DFT results

When NaCaSbCl6 (P312) is calculated with PET-OMat-S (machine-learned potential), the lowest optical phonon at the zone centre (negative if imaginary) is 50.43 cm⁻¹.
We ran LAK on SnO (Pca21) and found that its electron effective mass is 0.48 electron masses.
When Ge$_4$Si$_3$ (R3m) is calculated with MS-B86bl, the calculated band gap is 0.6 eV.
We ran DFT (PBEsol) on Mn$_5$Ga$_2$Al (I4/mmm) (remark: not the ground state) and found that its bulk modulus is 170 GPa.
When Au$_2$CdGeS$_4$ (Pmn2$_1$) (-1.6% biaxial strain in the (100) plane) is calculated with r2SCAN meta-GGA, the calculated band gap is 1.4 eV.
We ran AM05 on RhSn$_2$ (I4/mcm) (+2% biaxial strain in the (001) plane) and found that its density of states within about 0.2 eV of the Fermi level is 0.386 states/eV per atom.
We ran TASK on BaLa2PbO6 (R-3) and found that its electron effective mass is 0.85 electron masses.
When In$_2$Ga$_4$Te$_5$Se (Cm) is calculated with PET-MAD-S 1.6+D3(BJ) (machine-learned potential), the bulk modulus is 25 GPa.
When CaCrF$_6$ (Fm$\bar{3}$m) (on the lattice of CaTiF6) is calculated with SCAN, the density of states within about 0.2 eV of the Fermi level is 0.941 states/eV per atom, the spin polarisation near the Fermi level is 100 % and the largest spin moment on one atom is 2.007 μB.
When Mg$_2$Zn$_4$Se$_5$Te (Cm) is calculated with DFT (PBEsol), the calculated smallest direct gap is 0.989 eV.
We ran DFT (PBEsol) on LaPdSn$_2$ (P4/nmm) and found that its density of states within about 0.2 eV of the Fermi level is 0.670 states/eV per atom.
When Pd$_4$Tl$_3$ (R$\bar{3}$) is calculated with PBEsol+DMFT, the largest lasting moment of a d shell in the paramagnet is 0.008 μB, the largest instantaneous moment of a d shell is 0.638 μB and the mass enhancement of the quasiparticles is 1.002.
We ran DFT (PBEsol) on Ti$_3$WRu$_3$Co (P4mm) and found that its elastic constant C13 is 205.3 GPa, its elastic constant C33 is 342.6 GPa, its elastic constant C44 is 100.1 GPa, its largest spin moment on one atom is 1.325 μB, its Poisson's ratio (Hill average) is 0.326 and its longitudinal speed of sound in a polycrystal is 5.887 km/s.
When Sc2Co9Ga (P4/mmm) is calculated with DFT (PBEsol), the formation energy is -0.1 eV per atom.
When MgHg3S2TeSe (Pm) is calculated with r2SCAN meta-GGA (remark: doubtful: the gap is so narrow that the bands may be crossed or inverted), the calculated smallest direct gap is 0.092 eV.
We ran PET-OMat-S (machine-learned potential) on PbMn$_2$F$_6$ (P$\bar{3}$1m) (remark: without LO-TO splitting) and found that its highest zone-center phonon is 399 cm⁻¹.
We ran r²SCAN+D3(BJ) on Cu$_2$InBS$_4$ (I$\bar{4}$) (remark: doubtful: it includes the strain energy of another functional's geometry) and found that its formation energy is -0.6 eV per atom.
When HfZrV4 (Cm) is calculated with HSE06 hybrid DFT, the volume is 16 Å³ per atom.
When Mg$_6$SnAl (P4/mmm) (+1% biaxial strain in the (100) plane) is calculated with r²SCAN+D3(BJ), the density of states within about 0.2 eV of the Fermi level is 0.396 states/eV per atom.
We ran DFT (PBEsol) on Cu$_5$Al$_4$ (I4/mmm) (-3% uniaxial strain along [100], other dimensions held) and found that its density of states within about 0.2 eV of the Fermi level is 0.310 states/eV per atom, its energy relative to the unstrained cell is 6.671 meV/atom and its uniaxial stress, positive in tension is -6.087 GPa.
We ran SevenNet-0 (machine-learned potential) on PbGe$_4$S$_3$Te$_2$ (I4mm) and found that its formation energy is -0.2 eV per atom.
We ran PET-OMat-S (machine-learned potential) on ScAgNiGa (F$\bar{4}$3m) and found that its volume is 16 Å³ per atom.
We ran DFT (PBEsol) on Nb$_3$GaC$_2$ (P6$_3$/mmc) and found that its volume is 13 Å³ per atom.
When a 2D form of ZrNI (zirconium nitride iodide) is calculated with PBEsol+U, the mean in-plane Young's modulus of the sheet is 148.5 N/m.